Simulation summary

CsLuO2 (P63/mmc); DFT-LDA; calculated band gap: 2.4 eV
Cu3Y2AlO6 (C2/m); HSE06 hybrid DFT; calculated band gap: 3.6 eV
NiAl (P2_13); DFT-LDA; calculated band gap: 0.0 eV; vs experiment: NiAl (CsCl structure, Pm-3m): band gap = 0 eV (metallic, no gap)
Mn2RhB2 (Cmmm); DFT-LDA; calculated band gap: 0.0 eV